Calculated properties

- anhydrite (CaSO4) (Cmcm), +1.6% uniaxial strain along [100]: HSE06+BSE exciton binding energy (lowest direct state) 1.544 eV, energy of the first bright exciton 7.257 eV, n_BSE(589 nm) 1.705; vs expt.: unstrained CaSO4 (Cmcm): refractive index = 1.576 (at 589 nm)
- KRb2InF4 (Pm, no. 6): HSE06+BSE exciton binding energy (lowest direct state) 1.272 eV, energy of the first bright exciton 3.226 eV, n_BSE(589 nm) 1.918